Simulation summary

orthorhombic SrNiIn4 [Cmcm, no. 63] was studied in r2SCAN, where its electron phonon coupling lambda equals 0.35, its three lowest branches share of lambda equals 16 %, its superconducting temperature equals 0.00 K, its superconducting temperature anisotropic equals 0.00 K, its Sommerfeld coefficient with phonon enhancement equals 7.0 mJ/(K² mol of formula units) and its states of both spins at Fermi level equals 0.37 per eV per atom.